DFT results

carborundum (P63mc), knocked-on carbon atom, 4H stacking, 192-atom box at 0 K, single recoil event with 97.2 eV transferred to an atom bound to 4 silicon atoms on one of the crystallographically distinct sites, knock-on direction tilted about 3° from [0001] and 68° from aiming at a bonded neighbour, with the Si atom 3.1 Å ahead lying 0.2 Å off the recoil line by r2SCAN molecular dynamics -> potential energy over the perfect crystal's (at 23.91 fs) 46.34 eV, potential energy over the perfect crystal's (at 35.94 fs) 56.31 eV, potential energy over the perfect crystal's (at 55.07 fs) 74.59 eV, potential energy over the perfect crystal's (at 81.55 fs) 67.18 eV, potential energy over the perfect crystal's (at 120.92 fs) 51.14 eV, potential energy over the perfect crystal's (at 180.2 fs) 47.91 eV
indium gallium zinc oxide, knocked-on oxygen atom, layered structure with Ga/Zn ordering, lattice parameters b < a < c, bonded to 1 Ga and 3 In, 182-atom cell, 0 K, knock-on direction [-1 0.49 -0.37], 60° away from the nearest bond direction, path passing 0.8 Å from the Zn atom 3.7 Å ahead, one trajectory after a 20.6 eV recoil by r2SCAN molecular dynamics (remark: may be off, as a trajectory didn't conserve energy well; may depend on the k-points and the cell's size) -> potential energy over the perfect crystal's (at 28.47 fs) 9.51 eV, potential energy over the perfect crystal's (at 41.26 fs) 12.65 eV, potential energy over the perfect crystal's (at 63.08 fs) 13.75 eV, potential energy over the perfect crystal's (at 92.71 fs) 14.69 eV, potential energy over the perfect crystal's (at 139.7 fs) 15.79 eV, potential energy over the perfect crystal's (at 209.96 fs) 12.98 eV
WSe2, recoiling W atom, 2H polytype, bonded to 6 Se, 150-atom cell at 0 K, at r2SCAN+rVV10's lattice, kicked about 3° off [-1010], 38° from pointing at a bonded neighbour, on a line that passes 1.6 Å from the W atom 2.9 Å ahead, one trajectory after a recoil of 42.8 eV by DFT (r2SCAN) (remark: not checked against measurements) -> potential energy over the perfect crystal's (at the trajectory's highest frame) 31.83 eV
disilicon dinitride oxide, knocked-on silicon atom, sinoite structure, c < b < a, PKA with 3 N and 1 O nearest neighbours, 200 atoms at 0 K, launch direction [-0.32 1 -0.84] lying 36° from the nearest bond, closest pass 1.0 Å to the O atom 3.6 Å ahead, a single trajectory at a recoil energy of 61.6 eV by RPBE on r2SCAN geometries (remark: not checked against measurements) -> potential energy over the perfect crystal's (at the trajectory's highest frame) 42.37 eV